NbMoAuAl<sub>5</sub> intermetallic (No. 25) by HSE06 hybrid DFT => min. optical phonon freq. at Γ (imag. as negative) 91.95 cm-1